Computed values

According to r2SCANh, MgZnSi2P4 [I-4, tetragonal] has a formation energy of -0.46 eV/atom.
At the phonons alone in PBEsol, at 300 K, with spin-orbit coupling level, anti-CdI2-type Ta2C shows a phonon-limited resistivity at 300 K, with spin-orbit coupling of 28.40 μΩ cm and a mean free path of electrons at 300 K, with spin-orbit coupling of 13.9 nm.
According to r2SCAN+rVV10, Cu6TaNbTe8 [P-4m2, tetragonal] has a volume of 25.7 Å³/atom.
According to PBE0, CsMgPdF5 [Imma, orthorhombic] has a calculated least direct gap of 4.12 eV, a density of 4.48 g/cm³ and an energy above competing phases of -16 meV/atom.